First-principles data

formula  case  method  remark  length of the shorter of the two newly formed N–In bonds in the product [Å]  interatomic distance of the longer of the two new N-In bonds after the reaction [Å]
clean InN(0001) surface with indium adatoms in a (2×2) arrangement  reaction NH2N(CH3)2(g) → NH2* + N(CH3)2* (dissociative adsorption; NH2 goes to the In rest atom and N(CH3)2 to the In adatom) at an adatom and the nearest rest atom (bare In and bare In), 1.30 nm² cell  r2SCAN+rVV10  its electronic state is in doubt  2.06  2.20